clean TiN(100) surface, one impact of a neutral 25 eV Ar atom, perpendicular incidence, aimed at a spot 0.1 Å from the uppermost Ti, trajectory missing an Ti at 0.2 Å depth by 0.10 Å and an N at 2.2 Å depth by 0.10 Å, substrate temperature 0 K, depths below the highest host atom, negative above it
functional: r2SCAN molecular dynamics
remark: one trajectory, not a mean
E_k(projectile) at t = 46.1 fs: 2.19 eV
E_k(projectile) at t = 63.2 fs: 2.94 eV
E_k(projectile) at t = 81.1 fs: 3.17 eV
E_k(projectile) at t = 97.6 fs: 3.21 eV
E_k(projectile) at t = 114.8 fs: 3.18 eV
E_k(projectile) at t = 131.7 fs: 3.16 eV